MgCdSSe [R3m], +2.4% uniaxial strain along [0001]
functional: GLLB-SC
theoretical band gap: 3.16 eV